{"compound": "LaFeO3", "space_group": "Pnma", "system": "+0.75% biaxial strain in the (010) plane", "method": "PET-OMat-S (machine-learned potential)", "total energy per atom referenced to zero strain [meV per atom]": 1.110, "mean in-plane normal stress in the tension-positive convention [GPa]": 1.906}
{"compound": "ordered CdSe0.5Te0.5", "space_group": "P3m1, No. 156", "system": "(0001) biaxial strain, ε_∥ = +2.4%, ε_⊥ = 0", "method": "PBE", "total energy per atom referenced to zero strain [meV per atom]": 9.026, "mean in-plane normal stress in the tension-positive convention [GPa]": 1.932}
{"compound": "BaCaSn2O6", "space_group": "P4/mmm", "system": "-2.4% biaxial strain in the (001) plane", "method": "MACE-MPA-0 (machine-learned potential)", "total energy per atom referenced to zero strain [meV per atom]": 16.74, "mean in-plane normal stress in the tension-positive convention [GPa]": -8.403}
{"compound": "cubic MgPb2TeO6", "system": "+1.5% (001) biaxial strain", "method": "r2SCAN", "total energy per atom referenced to zero strain [meV per atom]": 4.048, "mean in-plane normal stress in the tension-positive convention [GPa]": 3.296}
{"compound": "WO3", "space_group": "Pm-3m", "system": "+2% biaxial strain in the (001) plane", "method": "PBEsol", "total energy per atom referenced to zero strain [meV per atom]": 21.32, "mean in-plane normal stress in the tension-positive convention [GPa]": 12.17}
{"compound": "BaSrTi2O6", "space_group": "Pmm2", "system": "+0.75% uniaxial strain along [100]", "method": "CHGNet 0.3.0 (machine-learned potential)", "total energy per atom referenced to zero strain [meV per atom]": 0.426, "uniaxial stress σ (positive in tension) [GPa]": 1.371}
{"compound": "ordered Mg0.375Zn0.625O", "space_group": "Imm2, No. 44", "system": "+0.75% (010) biaxial strain", "method": "rigid-ion Morse (force field)", "total energy per atom referenced to zero strain [meV per atom]": 0.893, "mean in-plane normal stress in the tension-positive convention [GPa]": 1.538}
{"compound": "ordered Al0.75In0.25As", "space_group": "P-43m, No. 215", "system": "uniaxial strain ε = -1% along [110]", "method": "PBE+D3", "total energy per atom referenced to zero strain [meV per atom]": 0.762, "uniaxial stress σ (positive in tension) [GPa]": -0.969}